DFT results

## orthorhombic Zr₃SiC (space group No. 63)
HSE06 hybrid DFT results
density of states within about 0.4 eV of the Fermi level: 0.450 states/eV per atom
shear modulus (Hill average): 104.6 GPa
Young's modulus (Hill average): 258.4 GPa
Poisson's ratio (Hill average): 0.234

## rhombohedral MgScAu₄Al₂ (space group No. 166), neutral antisite aluminum on the gold sublattice (Al_Au) (next to 4 Al, 6 Au, 3 Mg and 1 Sc), 32-atom supercell
HSE06 hybrid DFT results
density of states within about 0.4 eV of the Fermi level: 0.304 states/eV per atom